First-principles data

Within PET-MAD-S 1.6 (machine-learned potential), hexagonal VSiC2 (P63mc) is found to have a compression modulus of 218 GPa. Within PBEsol+D3(BJ), a 2D sheet of Bi2SSe2 (180°-twisted bilayer, Se-on-Bi stacking) is found to have an electron affinity χ of 4.9 eV.